Computed values

r2SCAN+U predicts that WU3Cs2O12 (space group C2/m) has a DOS effective mass md* of the conduction band of 36 m_0, an effective density of states for electrons at T = 300 K of 5.3e+21 cm⁻³, an E(next same-spin CB) − E(lowest CB) of 0.00 eV, a density-of-states mass md* for holes of 36 m_0, an effective density of states for holes at T = 300 K of 5.4e+21 cm⁻³ and an energy separation to the next valence band of the same spin of 0.00 eV. r2SCAN+U predicts that VNbO4 (space group C2) has a DOS effective mass md* of the conduction band of 1.2 m_0, an effective density of states for electrons at T = 300 K of 3.1e+19 cm⁻³, an E(next same-spin CB) − E(lowest CB) of 0.81 eV, an E_CBM(opposite spin) − E_CBM of 0.03 eV, a mh* of 1.2 m_0 and a density-of-states mass md* for holes of 0.95 m_0. r2SCAN+rVV10 gives C22H24CuN14O6 (space group P-1) a DOS effective mass md* of the conduction band of 12 m_0, an effective density of states for electrons at T = 300 K of 1e+21 cm⁻³, an E(next same-spin CB) − E(lowest CB) of 0.95 eV, an E_CBM(opposite spin) − E_CBM of 0.95 eV, a mh* of 38 m_0 and a density-of-states mass md* for holes of 11 m_0. r2SCAN+U predicts that ZnFe2O4 (space group P3m1) has a DOS effective mass md* of the conduction band of 3.2 m_0, an effective density of states for electrons at T = 300 K of 1.4e+20 cm⁻³, an E(next same-spin CB) − E(lowest CB) of 0.00 eV, an E_CBM(opposite spin) − E_CBM of 0.10 eV, a mh* of 6.2 m_0 and a density-of-states mass md* for holes of 9.6 m_0. r2SCAN gives Pt4Zr3Sb4 (space group I-42m) a DOS effective mass md* of the conduction band of 0.65 m_0, an effective density of states for electrons at T = 300 K of 1.3e+19 cm⁻³, an energy separation between the two lowest conduction bands of 0.04 eV, a mh* of 0.56 m_0, a density-of-states mass md* for holes of 1.8 m_0 and an effective density of states for holes at T = 300 K of 6.1e+19 cm⁻³. r2SCAN predicts that TeO3 (space group Pnma) has a DOS effective mass md* of the conduction band of 0.65 m_0, an effective density of states for electrons at T = 300 K of 1.3e+19 cm⁻³, an energy separation between the two lowest conduction bands of 1.90 eV, a mh* of 3.1 m_0, a density-of-states mass md* for holes of 6.0 m_0 and an effective density of states for holes at T = 300 K of 3.7e+20 cm⁻³. r2SCAN gives CsTlSeO3 (space group P-3m1) a DOS effective mass md* of the conduction band of 0.54 m_0, an effective density of states for electrons at T = 300 K of 1e+19 cm⁻³, an energy separation between the two lowest conduction bands of 0.29 eV, a mh* of 1.4 m_0, a density-of-states mass md* for holes of 2.3 m_0 and an effective density of states for holes at T = 300 K of 8.7e+19 cm⁻³. r2SCAN+rVV10 predicts that C19H15N3O (space group P-1) has a DOS effective mass md* of the conduction band of 3.1 m_0, an effective density of states for electrons at T = 300 K of 1.4e+20 cm⁻³, an energy separation between the two lowest conduction bands of 0.22 eV, a mh* of 16 m_0, a density-of-states mass md* for holes of 11 m_0 and an effective density of states for holes at T = 300 K of 9.6e+20 cm⁻³. r2SCAN+rVV10 gives Ge2SeI2 (space group R-3m) a DOS effective mass md* of the conduction band of 0.31 m_0, an effective density of states for electrons at T = 300 K of 4.3e+18 cm⁻³, an energy separation between the two lowest conduction bands of 0.23 eV, a mh* of 0.32 m_0, a density-of-states mass md* for holes of 0.33 m_0 and an effective density of states for holes at T = 300 K of 4.7e+18 cm⁻³. r2SCAN+rVV10 predicts that Ca4As2Te (space group Fd-3m) has a DOS effective mass md* of the conduction band of 0.51 m_0, an effective density of states for electrons at T = 300 K of 9.2e+18 cm⁻³, an energy separation between the two lowest conduction bands of 0.83 eV, a mh* of 2.3 m_0, a density-of-states mass md* for holes of 8.5 m_0 and an effective density of states for holes at T = 300 K of 6.2e+20 cm⁻³. r2SCAN+U gives BiFeB2O6 (space group R-3) a DOS effective mass md* of the conduction band of 22 m_0, an effective density of states for electrons at T = 300 K of 2.7e+21 cm⁻³, an E(next same-spin CB) − E(lowest CB) of 0.00 eV, a mh* of 1.8 m_0, a density-of-states mass md* for holes of 2.1 m_0 and an effective density of states for holes at T = 300 K of 7.4e+19 cm⁻³. r2SCAN+U gives CrCs2P3O10 (space group P21/c) a DOS effective mass md* of the conduction band of 15 m_0, an effective density of states for electrons at T = 300 K of 1.4e+21 cm⁻³, an E(next same-spin CB) − E(lowest CB) of 0.01 eV, a mh* of 32 m_0, a density-of-states mass md* for holes of 11 m_0 and an effective density of states for holes at T = 300 K of 9.6e+20 cm⁻³. r2SCAN predicts that RaGeTeO6 (space group P-6c2) has a DOS effective mass md* of the conduction band of 0.44 m_0, an effective density of states for electrons at T = 300 K of 7.4e+18 cm⁻³, an energy separation between the two lowest conduction bands of 0.61 eV, a mh* of 2.3 m_0, a density-of-states mass md* for holes of 3.7 m_0 and an effective density of states for holes at T = 300 K of 1.8e+20 cm⁻³. r2SCAN predicts that ZrMgY2O6 (space group P21/c) has a DOS effective mass md* of the conduction band of 1.4 m_0, an effective density of states for electrons at T = 300 K of 4.2e+19 cm⁻³, an energy separation between the two lowest conduction bands of 0.19 eV, a mh* of 2.7 m_0, a density-of-states mass md* for holes of 3.9 m_0 and an effective density of states for holes at T = 300 K of 1.9e+20 cm⁻³. r2SCAN predicts that YP3O9 (space group P21/m) has a DOS effective mass md* of the conduction band of 0.56 m_0, an effective density of states for electrons at T = 300 K of 1e+19 cm⁻³, an energy separation between the two lowest conduction bands of 0.59 eV, a mh* of 11 m_0, a density-of-states mass md* for holes of 11 m_0 and an effective density of states for holes at T = 300 K of 9.4e+20 cm⁻³. r2SCAN predicts that AuLa4LiO8 (space group Cmmm) has a DOS effective mass md* of the conduction band of 3.1 m_0, an effective density of states for electrons at T = 300 K of 1.4e+20 cm⁻³, an energy separation between the two lowest conduction bands of 2.43 eV, a mh* of 4.4 m_0, a density-of-states mass md* for holes of 7.3 m_0 and an effective density of states for holes at T = 300 K of 5e+20 cm⁻³. r2SCAN+rVV10 predicts that CsRbKSb (space group P-3m1) has a DOS effective mass md* of the conduction band of 0.19 m_0, an effective density of states for electrons at T = 300 K of 2.2e+18 cm⁻³, an energy separation between the two lowest conduction bands of 1.71 eV, a mh* of 2.6 m_0, a density-of-states mass md* for holes of 5.8 m_0 and an effective density of states for holes at T = 300 K of 3.5e+20 cm⁻³. r2SCAN gives AlGeO3 (space group P-31m) a DOS effective mass md* of the conduction band of 0.44 m_0, an effective density of states for electrons at T = 300 K of 7.4e+18 cm⁻³, an energy separation between the two lowest conduction bands of 2.15 eV, a mh* of 0.78 m_0, a density-of-states mass md* for holes of 1.0 m_0 and an effective density of states for holes at T = 300 K of 2.6e+19 cm⁻³. r2SCAN+rVV10 gives Sn3PbCl8 (space group Pm-3m) a DOS effective mass md* of the conduction band of 1.1 m_0, an effective density of states for electrons at T = 300 K of 2.9e+19 cm⁻³, an energy separation between the two lowest conduction bands of 0.13 eV, a mh* of 1.3 m_0, a density-of-states mass md* for holes of 2.6 m_0 and an effective density of states for holes at T = 300 K of 1.1e+20 cm⁻³. r2SCAN+U gives Ti11O14 (space group P-1) a DOS effective mass md* of the conduction band of 2.6 m_0, an effective density of states for electrons at T = 300 K of 1.1e+20 cm⁻³, an E(next same-spin CB) − E(lowest CB) of 0.09 eV, a mh* of 2.7 m_0, a density-of-states mass md* for holes of 9.4 m_0 and an effective density of states for holes at T = 300 K of 7.2e+20 cm⁻³. r2SCAN predicts that PaNa5O5 (space group C2/m) has a DOS effective mass md* of the conduction band of 0.70 m_0, an effective density of states for electrons at T = 300 K of 1.5e+19 cm⁻³, an energy separation between the two lowest conduction bands of 0.84 eV, a mh* of 3.1 m_0, a density-of-states mass md* for holes of 4.0 m_0 and an effective density of states for holes at T = 300 K of 2e+20 cm⁻³. r2SCAN predicts that OsMgF6 (space group R-3) has a DOS effective mass md* of the conduction band of 12 m_0, an effective density of states for electrons at T = 300 K of 9.9e+20 cm⁻³, an E(next same-spin CB) − E(lowest CB) of 0.00 eV, an E_CBM(opposite spin) − E_CBM of 2.16 eV, a mh* of 14 m_0 and a density-of-states mass md* for holes of 7.4 m_0. r2SCAN+rVV10 gives NdH2Br (space group R-3m) a DOS effective mass md* of the conduction band of 2.8 m_0, an effective density of states for electrons at T = 300 K of 1.2e+20 cm⁻³, an energy separation between the two lowest conduction bands of 0.27 eV, a mh* of 0.29 m_0, a density-of-states mass md* for holes of 0.73 m_0 and an effective density of states for holes at T = 300 K of 1.6e+19 cm⁻³. r2SCAN+U predicts that NpCoK2O6 (space group I4/mmm) has a DOS effective mass md* of the conduction band of 49 m_0, an effective density of states for electrons at T = 300 K of 8.6e+21 cm⁻³, an E(next same-spin CB) − E(lowest CB) of 0.00 eV, a mh* of 2.4 m_0, a density-of-states mass md* for holes of 6.5 m_0 and an effective density of states for holes at T = 300 K of 4.1e+20 cm⁻³.